DFT results

Calculations on TaGe (space group I41md) with r²SCAN+SOC yield a density of states within about 0.2 eV of the Fermi level of 0.801 states/eV per atom and a mean Fermi velocity of 2.270 10⁵ m/s.
With optB86b-vdW, we obtain for NiCu₅Sn₂ (space group No. 38) a density of states within about 0.2 eV of the Fermi level of 0.366 states/eV per atom.